Calculated properties

crystal & space group & functional & remark & B_0 [GPa] & experiment \\
\hline
Nb2O5 & C2/m & r²SCAN & doubtful: a label or description may not fit the structure that was computed & 63 & - \\
WMo₆ & I4/mmm & PET-MAD-S 1.6 (machine-learned potential) & - & 186 & - \\
Ca₃Ag₃AsSb₂ & P6̄2m & PET-OMat-S (machine-learned potential) & - & 49 & - \\
Ba₃AlO & Pm3̄m & MACE-MPA-0 (machine-learned potential) & - & 32 & - \\
Ca₈CuNi₃ & Pm & PET-OMat-S (machine-learned potential) & - & 25 & - \\
MnFe2PtNi2 & Pm & PET-OMat-S (machine-learned potential) & - & 154 & - \\
HfTa₂WC₄ & R3m & PET-OMat-S (machine-learned potential) & - & 305 & - \\
NbIr₃AlSi & I4/mmm & MACE-MPA-0 (machine-learned potential) & - & 279 & - \\
Cs₂Mg₂KTlTe₄ & Cm & PBEsol & - & 12 & - \\
HfSnPtS₆ & Cm & MACE-MPA-0+D3(BJ) (machine-learned potential) & - & 47 & - \\
Ti₄AgC₃ & P6₃/mmc & SevenNet-l3i5 (machine-learned potential) & - & 161 & - \\
SmZn2Al2 & I4/mmm & SevenNet-l3i5 (machine-learned potential) & not the ground state & 81 & - \\
BaPtO3 & P63mc & PBEsol & - & 70 & - \\
Ta₂NiGe & P2₁/m & PET-OMat-S (machine-learned potential) & - & 188 & - \\
CuGeO₃ & C2/m & MACE-MPA-0+D3(BJ) (machine-learned potential) & not the ground state & 43 & CuGeO3 (orthorhombic, Pmma): bulk modulus 39.5 GPa (hydrostatic pressure medium, high-pressure X-ray diffraction) \\
MgPbSnS₃ & P3m1 & PBEsol & - & 65 & - \\